{"compound": "gas-phase ion-pair formation e⁻ + SiH3(iPr) → SiH2(iPr)⁺ + H⁻ + e⁻", "method": "r2SCAN-D4//ωB97X-D3(BJ)", "remark": "not checked against measurements", "thermodynamic threshold (T = 0 K) [eV]": 10.10}
{"compound": "organosilicate glass (SiCOH) with CH3/Si = 1/3 (Si30C10O55H30 model)", "system": "reaction Si-O + HCl → Si-Cl + H-O of one molecule with one Si-O bond, at one 1.63 Å bond picked for a low product, with the attacked Si bonded to 3 O and 1 C, and the leaving O to 2 Si at an angle of 151° to the bond, before the molecule comes", "method": "r2SCAN+rVV10", "remark": "the glass is a bond-switching model", "net Bader charge of the silicon atom under attack [e]": 3.15, "q_Bader(leaving O) [e]": -1.65}